Calculations on AlI3 adsorbed on Al/Ni-terminated NiAl(110) precovered with 3.0 (EtCp) per nm² (1.64 nm² cell) with rev-vdW-DF2 (remark: an adsorbed state may be short-lived; it may split as it lands) yield a net Bader charge of the adsorbate of -0.03 e, an adsorption-induced work function change of 1.31 eV and a maximum harmonic vibrational wavenumber of the adsorbate of 362 cm⁻¹.
Calculations on SiH4 adsorbed on the (0001) surface of Ru precovered with 3.1 Me-amd per nm² (1.59 nm² cell, Me-amd: N,N'-dimethylacetamidinate) with rev-vdW-DF2 (remark: an adsorbed state may be short-lived; it may split as it lands) yield a net Bader charge of the adsorbate of 0.10 e, an adsorption-induced work function change of 0.14 eV and a maximum harmonic vibrational wavenumber of the adsorbate of 2051 cm⁻¹.